{"compound": "monoclinic Sr2IrNiGa4", "space_group": "Pm", "method": "r²SCAN", "volume per atom [Å^3/atom]": 20.8}
{"compound": "orthorhombic SrScCuTe3", "space_group": "Cmcm", "method": "GGA-PBEsol", "volume per atom [Å^3/atom]": 26.7}
{"compound": "Ca2AgN", "space_group": "Cmcm", "method": "PET-MAD-S 1.6 (machine-learned potential)", "volume per atom [Å^3/atom]": 20.4}
{"compound": "tetragonal Pd2NiIn3", "space_group": "P4/mmm", "method": "r²SCAN", "volume per atom [Å^3/atom]": 16.7}
{"compound": "tetragonal Nb4VMn5", "space_group": "P4/mmm", "method": "r²SCAN+rVV10", "volume per atom [Å^3/atom]": 13.6}
{"compound": "Yb3LuO4Cl4", "space_group": "Pm", "method": "r²SCAN+D3(BJ)", "volume per atom [Å^3/atom]": 18.0}
{"compound": "HgZn2Te3", "space_group": "P3m1", "method": "Stillinger-Weber (force field)", "volume per atom [Å^3/atom]": 30.0}
{"compound": "monoclinic Ir4Al3Sn3", "space_group": "P2/m", "method": "HSE06", "volume per atom [Å^3/atom]": 17.4}